r2SCAN+rVV10 on r2SCAN geometries gives one impact of a neutral 25 eV Cl atom on Si(100)-(2×1), with one F on each dimer atom (incident along the normal, on a line that passes 1.31 Å from Si 2.5 Å below the top and 0.63 Å from Si 3.9 Å below the top, slab at 0 K, at the moment of the greatest force on the projectile) (remark: not checked against measurements; one trajectory, not a mean) a relative potential energy (reference: substrate at rest, projectile far from the surface) of 10.77 eV.

HSE06 on r2SCAN+rVV10 geometries predicts that Pca2₁ ZrO2 with Sr on 3.12% and W on 3.12% of the cation sites (stress-free, single Zr30SrWO64 special quasirandom structure, lowest-barrier path found without constraints for polarization reversal in 32 formula units) has a calculated E_g (at the transition state) of 4.4 eV.

DFT-HSE06 gives a defect pair of lanthanum at the zirconium position and a hydrogen interstitial defect in monoclinic zirconium(IV) oxide (charge -1, spin 1/2, about C1 symmetry, nucleus: H with 1 O at 0.98 Å and 2 Zr at 2.37 to 2.49 Å, part of the defect, 2.37 Å from the atom with the most spin) (remark: this charge is never the stable one) an isotropic ¹H HFCC a_iso of 22.4 MHz, a ¹H dipolar hyperfine coupling T (A∥ = a_iso + 2T) of 2.60 MHz, a site spin magnetisation (Voronoi-cell integration) of 0.018 electrons and a spin-up minus spin-down s occupation in the atom's PAW sphere of 0.005 electrons.

DFT-HSE06 gives an O-vacancy defect near the HfO2(100) (orthorhombic)/Al2O3 (amorphous) interface (4.2 Å from interface 1 in a-Al2O3, coordinated by 3 Al) (remark: one site in one model; not converged with the cell's size; a lower structure may be missing; this method missed its lab check) an effective correlation energy U for defect charge q = +1 of -0.33 eV.

HSE06 ΔSCF on r2SCAN+rVV10 geometries predicts that an F atom (bonded to Mo, and to 2 Zn of the surface) of intact adsorbed MoF6 on fluorinated wurtzite-phase ZnO(10-10) carrying 11.9 F/nm² (adsorbed at an areal density of 0.75/nm²) (remark: its lab check passed, but had no case like this; the surface is metastable, as it has a lower form; partly dissociated, with a bond stretched by over 18%; at best metastable, as a reacted form is lower; a bond of the surface opens) has a F 1s BE (vs. E_vac of the adsorbate-free surface, one-point calibration to experiment) of 692.36 eV.

DFT-PBEsol gives In_2 on ML 1T-HfS2 (not reacted with the substrate) (remark: the same calculation in r2SCAN+rVV10 missed its lab check) an energy of the heaped or upright form relative to the flat-lying form of 1.29 eV.

HSE06 at r2SCAN's lattice gives a defect pair of scandium at the hafnium position and a hydrogen interstitial defect in hafnium(IV) oxide (HfO2) (space group Pca21) (charge state -2, C1 symmetry) a mean H–Hf distance (defect H to 2 Hf neighbours) of 1.967 angstrom.

a mean-field microkinetic model on RPBE//rev-vdW-DF2 (worse than guessing on published processes) gives thermal ALD of Ni onto the Ni(111) surface, Ni(EtCp)2 pulse then N2O pulse (doses: 10 Pa for 2 s then 100 Pa for 10 s, with 5 s purges) (remark: this model missed its lab check; the model has no sink for the precursor's carbon, so any that stays limits growth; no growth of Ni; that may be false, as this functional puts deposition too far uphill) a net GPC (Ni, 100 °C) of 0.00 atoms/nm², a net GPC (Ni, 200 °C) of 0.00 atoms/nm², a net GPC (Ni, 300 °C) of 0.00 atoms/nm² and a net GPC (Ni, 400 °C) of 0.00 atoms/nm².

G0W0@ωB97X-D3(BJ)//ωB97X-D3(BJ) gives gaseous MoMe(CO) (name: carbonyl(methyl)molybdenum) (remark: not checked against measurements) an ionisation energy of occupied level 1, counted from the highest, degenerate levels grouped of 7.9 eV, an ionisation energy of occupied level 2, counted from the highest, degenerate levels grouped of 8.6 eV, an ionisation energy of occupied level 3, counted from the highest, degenerate levels grouped of 8.8 eV, an ionisation energy of occupied level 4, counted from the highest, degenerate levels grouped of 8.9 eV, an ionisation energy of occupied level 5, counted from the highest, degenerate levels grouped of 9.4 eV and an ionisation energy of occupied level 6, counted from the highest, degenerate levels grouped of 12.9 eV.

r2SCAN+rVV10 gives the etch step *LaBr2 + HBr(g) → *LaBr2-Br + H (on 1 O), where Br is shared with La (HBr splitting its H-Br bond; once the site has reacted with 2 HBr) on clean hexagonal La2O3(0001) (A_cell = 1.20 nm²) (remark: the saddle may be that of another motion) a ZPE correction to the activation energy from the adsorbed state of -0.02 eV and a vibrational zero-point correction to the saddle-point energy relative to the infinitely separated reactants of 0.02 eV.

r2SCAN ΔSCF on r2SCAN+rVV10 geometries predicts that a surface Ti atom (bonded to 4 O, and to N of the adsorbate; 0.9 Å below the adsorbate-free surface's top heavy atom) beside the adsorbed product of the step Hf(NMe2)3* → Hf(NMe2)2* + NMe2* (earlier: Hf(NMe2)4 dissociates at its bond to NMe2) on bare TiO2 anatase (101) surface (adsorbed at an areal density of 0.86/nm²) (remark: its lab check passed, but had no case like this; the product may have lower forms; less sure, as electrons probably drifted into a level that the hole pulls down; less sure for a transition metal in a compound) has a Ti 2p3/2 binding energy shift relative to the substrate peak of -0.85 eV and a final-state (screening) contribution to the Ti 2p3/2 binding energy shift from the substrate line of 0.01 eV.

DFT-HSE06 gives Pca2₁ HfO2 with Ca on 6.25% and W on 6.25% of the cation sites (unstressed, disorder represented by a single Hf28Ca2W2O64 quasirandom cell) (remark: not checked against measurements) a cell length a of 5.254 angstrom, a b-axis lattice parameter of 5.044 angstrom and a c of 5.074 angstrom.

PBEsol ΔSCF on r2SCAN+rVV10 geometries predicts that a surface Ta atom (bonded to 5 N, and to O of the adsorbate; 0.4 Å below the adsorbate-free surface's top heavy atom) beside intact adsorbed acetone on clean, distorted cubic TaN(100) surface (adsorbed at an areal density of 0.65/nm²) (remark: its lab check passed, but had no case like this; the thin slab distorts; the surface is metastable, as it has a lower form; the slab is probably too thin, so it may be 0.4 eV off) has a Ta 4f7/2 binding energy shift relative to the substrate peak of 0.09 eV.

DFT-r2SCAN gives a defect pair of a vacant nitrogen site and a hydrogen interstitial defect in c-boron nitride (charge +1, nearly C3v symmetry, atom: the defect's H, with 1 B as neighbours) an Einstein frequency along the stiffest axis (all other atoms fixed) of 2130 cm^-1, a ν̃_E (intermediate-stiffness axis, all other atoms fixed) of 1071 cm^-1 and an Einstein wavenumber along the softest principal axis (all other atoms fixed) of 1026 cm^-1.

DFT-PBEsol gives the band of the Si-O stretch of OH bonded to Si (2 modes per cell) at the reacting site after the step O-HfI3* + NH3 → O-HfI2(NH2)* + HI (earlier: HfI4 binds at O-H and loses I as HI) on α-cristobalite SiO2(101) with 4.9 single silanols per nm² (1.6 nm² cell) (remark: not checked against measurements; another conformer than in r2SCAN+rVV10; the product may have lower forms; rough, from few k-points) an IR intensity per cell summed over both in-plane directions of 230 km/mol.

HSE06 on r2SCAN geometries predicts that an O atom (bonded to 2 In and 1 Ga; 2.80 Å from the defect) at an O vacancy with one H 2.1 Å away (charge -1; as H on metal; the missing O was bonded to 1 In and 3 Zn; the metals nearest to the vacant site are Zn at 1.6 Å, Zn at 1.9 Å, In at 2.0 Å, Zn at 2.7 Å and Zn at 3.3 Å) in a-In–Ga–Zn–O with cation ratio In:Ga:Zn = 3:1:1 (remark: such values missed their lab check; a learned potential made the glass; it may ionize in a larger cell; metals trap two of the electrons, and in HSE06 such forms are almost never as stable as charge +1) has a ¹⁷O QCC (C_Q) of 3.17 MHz.

r2SCAN+rVV10//rev-vdW-DF2 gives the reaction Ni(CH2CHCH2)(Cp)* → Ni(CH2CHCH2)* + (Cp)* on Ni-terminated δ-Ni2Si(100) (axes b < a < c) precovered with 2.9 N(CH3)2 per nm² (slab cell with a surface area of 1.05 nm²) (remark: the same calculation in rev-vdW-DF2 missed its lab check on clean surfaces' barriers; the layer rearranges into a higher form than its reference, and a lower one may exist; an adsorbate's ring lies on the surface, and has nearly left its metal; the barrier may be too high, as the path starts above the reactants' lowest state) an activation barrier relative to the adsorbed reactant of 1.02 eV.

HSE06-D3(BJ)//r2SCAN+rVV10 predicts that the reaction O-H* + SiH3(NiPr2) → O-SiH3* + HNiPr2 (first ligand exchange) on AlN(10-10) with adsorbed OH (one per top Al) and H (one per top N) (in-plane supercell area 0.93 nm²) (remark: not checked against measurements) has an adsorption energy before reaction (negative if bound) of -0.70 eV, an energy of reaction between isolated reactants and isolated products of -0.84 eV, a reaction energy ΔE, separated reactants → adsorbed products (before desorption) of -1.50 eV and an E_des (product) of 0.66 eV.

DFT-r2SCAN predicts that a Zn atom (bonded to 4 O; 4.00 Å from the defect) at an O vacancy (charge 0; the missing O was bonded to 4 In; nearest metals In at 1.8 Å, In at 2.1 Å, In at 2.2 Å, In at 2.8 Å and In at 3.5 Å) in a-In–Ga–Zn–O with cation ratio In:Ga:Zn = 4:1:1 (remark: not checked against measurements; a learned potential made the glass; includes a lasting rearrangement of the glass; with the core hole its sign may differ) has an initial-state contribution to the Zn 1s binding energy shift from the average over Zn atoms in the defect-free film of -0.05 eV and a Zn 1s binding energy shift without final-state effects, relative to the same atom in the absence of the defect of 0.00 eV.

DFT-PBEsol predicts that the band of the Ru-C stretch of CH bonded to two C and Ru (2 modes per cell) at the reacting site after the step N-H* + RuCp2 → N-Ru(C5H5)* + CpH on β-Si3N4(0001) with 6.0 NH2 and 6.0 NH per nm² (1.5 nm² cell) (remark: the product may have lower forms) has a mean length of the bonds involved in the stretch of 2.105 angstrom.

r2SCAN+rVV10 predicts that nickel at the germanium position in cristobalite-like germanium(IV) selenide (space group I-42d) has a Bader charge on Ni for defect charge state q = -1 of 0.61 e and a Bader charge on Ni for defect charge state q = -2 of 0.62 e.

G0W0@ωB97X-D3(BJ)//ωB97X-D3(BJ) predicts that gaseous BCl(OtBu) (name: (tert-butoxo)chloroboron) (remark: not checked against measurements) has an ionisation energy of occupied level 13, counted from the highest, degenerate levels grouped of 15.5 eV, an ionisation energy of occupied level 14, counted from the highest, degenerate levels grouped of 16.2 eV, an ionisation energy of occupied level 15, counted from the highest, degenerate levels grouped of 17.2 eV, an ionisation energy of occupied level 16, counted from the highest, degenerate levels grouped of 20.0 eV, an ionisation energy of occupied level 17, counted from the highest, degenerate levels grouped of 23.0 eV and an ionisation energy of occupied level 18, counted from the highest, degenerate levels grouped of 25.5 eV.

DFT-HSE06 gives Pca2₁ ZrO2 with Ge on 6.25% and Ti on 6.25% of the cation sites (0 GPa, Zr28Ge2Ti2O64 quasirandom supercell, single configuration, single domain, 1-axis on the long axis, 3-axis on the polarization vector as defined from cubic fluorite) (remark: not checked against measurements; the polar phase is strongly distorted) a 33 component of the piezoelectric stress tensor e of -2.12 C/m², a 31 component of the piezoelectric stress tensor e of -2.61 C/m², a 32 component of the piezoelectric stress tensor e of -1.41 C/m², a 15 component of the piezoelectric stress tensor e of -0.42 C/m² and a 24 component of the piezoelectric stress tensor e of 0.75 C/m².

DFT-r2SCAN gives Nb on Zr's site in ZrSiO4 (space group I41/amd) (remark: this charge state isn't settled) a Bader charge on Nb for defect charge state q = +1 of 2.97 e, a Bader charge on Nb for defect charge state q = 0 of 2.61 e and a Bader charge on Nb for defect charge state q = -1 of 2.29 e.

DFT-r2SCAN predicts that an extra Ir atom in silicon-rich hydrogenated amorphous silicon nitride (SiN:H) with 13% H (charge 0, mean over cells' lowest sites) (remark: the glass is a bond-switching model; an electronic state is unsure) has a net magnetic moment (spin) of 1 Bohr magnetons.

harmonic transition-state theory on optB88-vdW//rev-vdW-DF2 predicts that the cleavage of AlI3* into AlI2* and I* on the Al/Cu-terminated (101) surface of θ-phase CuAl2 (remark: the same calculation in rev-vdW-DF2 missed its lab check on barriers) has a log10(k_1/s⁻¹), forward step, T = 200 °C of 12.3, a log10(k_1/s⁻¹), forward step, T = 300 °C of 12.3, a log10(k_1/s⁻¹), forward step, T = 400 °C of 12.3, a log10(k_rev/s⁻¹) at 300 °C, per site at unit coverages of 11.7 and a log10 of the reactive uptake coefficient per gas-surface collision at T = 300 °C of 0.0.

DFT-PBEsol gives Pca2₁ ZrO2 with Sc on 12.5% and W on 6.25% of the cation sites (stress-free, single Zr26Sc4W2O64 special quasirandom structure, lowest-barrier path found without constraints for polarization reversal in 32 formula units) (remark: not checked against measurements) an energy barrier for polarization reversal of 17.6 meV per formula unit.

r2SCAN+rVV10//rev-vdW-DF2 predicts that Al(CH3) adsorbed on Al/Co-terminated CoAl(110) precovered with 7.7 Al(CH3) per nm² (0.91 nm² cell) (remark: the same calculation in rev-vdW-DF2 missed its lab check on clean surfaces; the slab's lower magnetic state isn't used) has an energy of formation from Al(s), CH4(g) and H2(g) of -0.16 eV and a ΔΔE_ads vs. clean surface (positive = weaker binding) of 0.85 eV.

HSE06+D3(BJ) predicts that an O vacancy near the interface of amorphous Al2O3 on monolayer WSe2 (4.3 Å from interface 2 in a-Al2O3, coordinated by 3 Al) (remark: one site in one model) has a net spin moment of the cell at charge 0 of 0.00 Bohr magnetons and a closest Al–Al distance across the vacancy at charge 0 of 2.62 angstrom.

rev-vdW-DF2//r2SCAN+rVV10 gives the reaction Hf(NH2)* + 3 F* → Hf vacancy + HfF3(NH2)(g) at a top Hf atom (originally bonded to 6 F; already out on the surface, 6.3 Å from its lattice site) on F-terminated m-HfO2(-111) (18.3 F nm⁻²) (restructured surface, 1.31 nm² supercell) (remark: not checked against measurements; the surface has many rebuilt forms, and lower ones may exist; the surface is metastable, as it has a lower form) an energy change on desorption of the etch product of 2.31 eV.

rev-vdW-DF2 predicts that the reaction Ni(dmap)* + H* → Ni* + Hdmap* on Al-terminated Ni2Al3(10-11) (Hdmap: 1-dimethylamino-2-propanol, dmap: 1-dimethylamino-2-propoxide) (remark: this method puts whole depositions too far uphill) has a reaction energy at infinite separation of the adsorbed species of 1.91 eV.

r2SCAN on r2SCAN+rVV10 geometries predicts that intact adsorbed SiH2(NEt2)2 on hydroxylated α-Al2O3(0001) surface with 15.3 bridging OH groups per nm² (adsorbed at an areal density of 0.73/nm²) has a vacuum level with the adsorbate relative to that of the adsorbate-free surface of 0.32 eV.